| Crystal | Space group | Case | Theory | Remark | Substitution energy [eV] |
|---|---|---|---|---|---|
| tetragonal ordered RuGe0.5Si0.5 | P4/mmm | Ga_Ge, sublattice concentration 1/8 | PBEsol | - | -0.44 |
| triclinic ordered Ge0.4Si0.6 | P-1 | Al_Si (next to 3 Ge and 1 Si), sublattice concentration 1/18 | optB88-vdW | doubtful: it includes the strain energy of another functional's geometry | 0.13 |
| spinel magnesium gallate | - | In_Mg, sublattice concentration 1/4 | r2SCAN | doubtful: it includes the strain energy of another functional's geometry | 4.74 |
| Co3NiSi8 | Fmmm | Fe substituting for Co (site 2 of 2), 1 in 6 | PBE | - | 0.52 |